transition-state theory on r2SCAN+rVV10 (no better than guessing on published processes) predicts that the initial uptake of tricarbonyl(trimethylenemethane)ruthenium after the inhibitor 3-hexyne (100 Pa; a layer with a one-molecule gap in each cell wherever it stays) on clean Mo(110) compared with amorphous SiO₂ with an OH density of 4.1 nm⁻² (10 Pa precursor partial pressure) (remark: this method missed its lab check on sticking probabilities; first steps on ideal surfaces, not a film's selectivity; one patch of a glass that a learned potential made; the limits are for a further step that takes 1 s or no time; the reference surface relaxed to a lower form; the slab has a lower form; this approach missed its lab check on selectivity; uptake on Mo(110) is rough) has a minimum log10 ratio of the uptake rate on Mo(110) to that on SiO₂ at 250 °C of 4.8, a minimum log10 ratio of the uptake rate on Mo(110) to that on SiO₂ at 350 °C of 3.8, an upper end of the range of log10(rate on Mo(110) / rate on SiO₂) for uptake at 250 °C of 8.8 and an upper end of the range of log10(rate on Mo(110) / rate on SiO₂) for uptake at 350 °C of 10.3.